1. tetragonal InHgO in P4/mmm: GGA-PBEsol mean atomic volume 18.9 Å^3/atom
2. orthorhombic Cs<sub>2</sub>Nb<sub>2</sub>I<sub>3</sub>Br<sub>3</sub> in Amm2, -1% equibiaxial strain in (001): GGA-PBEsol calculated lowest direct band-gap energy E<sub>dir</sub> 0.882 eV
3. cubic potassium niobate, +2.25% equibiaxial strain in (001): GGA-PBE strain energy 16.47 meV/atom, mean in-plane normal stress in the tension-positive convention 8.484 GPa
4. orthorhombic MgCdF<sub>4</sub> in Cmmm, +1% equibiaxial strain in (001): GGA-PBEsol unit cell dimension a 7.033 Å, b 7.038 Å, c 3.212 Å, ρ<sub>calc</sub> 4.443 g/cm3, mean NN distance 2.043 Å, shortest Cd–neighbor distance in the first coordination shell 2.221 Å